Calculated properties

intermetallic Mg4Pd3Pt2 (space group P-3m1, trigonal) | r2SCAN meta-GGA | worst-axis ρ_0λ: 14.1 ×10⁻¹⁶ Ω m²
strontium silver gallium germanide Sr2Ag4Ga3Ge (space group P-4m2, tetragonal) | r2SCAN meta-GGA | worst-axis ρ_0λ: 57.7 ×10⁻¹⁶ Ω m²
La1 O1 Sb1 (space group I4/mmm, tetragonal) | r2SCAN meta-GGA | worst-axis ρ_0λ: 285 ×10⁻¹⁶ Ω m²
intermetallic La3Ni2Rh7 (space group R-3m, rhombohedral) | r2SCAN meta-GGA | worst-axis ρ_0λ: 21.3 ×10⁻¹⁶ Ω m²
intermetallic Ru2Al3 (space group I4/mmm, tetragonal) | r2SCAN meta-GGA | worst-axis ρ_0λ: 31.5 ×10⁻¹⁶ Ω m²
YSc2HfAs4 (space group P2/m) | r2SCAN meta-GGA | worst-axis ρ_0λ: 23.9 ×10⁻¹⁶ Ω m²
tantalum cobalt phosphide Ta2Co3P (space group P63/mmc, hexagonal) | r2SCAN meta-GGA | worst-axis ρ_0λ: 19.9 ×10⁻¹⁶ Ω m² | spin polarisation of the current: 2 %
intermetallic CaAg3Ga2 (space group Cmmm, orthorhombic) | r2SCAN meta-GGA | worst-axis ρ_0λ: 17.4 ×10⁻¹⁶ Ω m²